Calculated properties

[r2SCAN] TiFe₃Co₈Al₄ in No. 221: bulk modulus = 198 GPa
[r2SCAN] K₂BaYSe₃Br in No. 11: bulk modulus = 30 GPa
[r2SCAN+rVV10] PbSn2S5 in Pnma: bulk modulus = 23 GPa
[r2SCAN] CoGa₄ in No. 166: bulk modulus = 78 GPa